First-principles data

- CaSnSeO<sub>6</sub> in P312: PBEsol V/N 12.7 Å³/atom
- chalcopyrite ZnSnAs<sub>2</sub>, Ni substituting for Zn (Ni<sub>Zn</sub>), 1/8 substitution: SevenNet-0 (machine-learned potential) energy of substitution 0.81 eV
- Nb<sub>2</sub>Pt<sub>9</sub>Au in P4/mmm, neutral Pt vacancy (V<sub>Pt</sub>) (site 1 of 4), supercell size: 24 atoms: HSE06 mean density of states in a window of roughly ±0.4 eV centred on E<sub>F</sub> 0.359 states/eV per atom
- SrAuZn<sub>3</sub> in I4mm: r2SCAN+SOC E<sub>form</sub> -0.41 eV atom⁻¹
- Na<sub>3</sub>Bi<sub>3</sub>ZrS<sub>8</sub> in R-3m: MACE-MPA-0 (machine-learned potential) E<sub>form</sub> -0.91 eV atom⁻¹
- Sr<sub>2</sub>Zn<sub>4</sub>AlSn<sub>3</sub> in C222, Ga substituting for Zn (Ga<sub>Zn</sub>) (site 2 of 3), 1/12 substitution: vdW-DF mean density of states in a window of roughly ±0.4 eV centred on E<sub>F</sub> 0.247 states/eV per atom
- TaNb<sub>2</sub>Ge<sub>2</sub> in P4/mbm, Al substituting for Ge (Al<sub>Ge</sub>), 1/12 substitution: HSE06 energy of substitution -0.04 eV
- AlGaN<sub>2</sub> in P3m1, (11-20)-oriented surface, film thickness 7.9 Å: r2SCAN VBM depth below vacuum 5.86 eV
- CaLa<sub>2</sub>SbN in P4/mmm, neutral N vacancy (V<sub>N</sub>), relative to the pure elements, supercell of 40 atoms: r2SCAN+SOC formation enthalpy 3.90 eV
- Cu2SiSSe2 in Cmc21, In substituting for Si, 1 in 6: PBEsol energy of substitution 0.08 eV
- TiNbWN<sub>3</sub> in P-6, neutral W vacancy (V<sub>W</sub>), relative to the pure elements, supercell of 36 atoms: HSE06 (remark: doubtful: it includes the strain energy of another functional's geometry) formation enthalpy 2.83 eV
- melanothallite (Cu<sub>2</sub>OCl<sub>2</sub>), N substituting for O (N<sub>O</sub>), 1/6 substitution: r2SCAN length of lattice vector a 7.753 angstrom, unit-cell edge length b 9.457 angstrom, lattice constant c 9.728 angstrom, average distance from the dopant site to its 4 nearest neighbors 1.929 angstrom, change in average atomic volume 0.325 %
- Ba3NiO4 in R-3c, F substituting for O (next to 6 Ba), 1 in 16: PBEsol net spin magnetisation per cell 7 Bohr magnetons, largest local magnetic moment (spin contribution) 1.168 Bohr magnetons
- FeNi<sub>2</sub> in Cmcm: r2SCAN E<sub>form</sub> -0.10 eV atom⁻¹
- InGa<sub>3</sub>Al<sub>3</sub>Sb<sub>7</sub> in R3m, Sn substituting for Sb (Sn<sub>Sb</sub>) (site 6 of 7), 1/28 substitution: optB88-vdW calculated energy separation between the highest filled and lowest empty states 0.000 eV
- Co<sub>2</sub>Al<sub>3</sub> in I4/mmm: PET-OMat-S (machine-learned potential) V/N 12.4 Å³/atom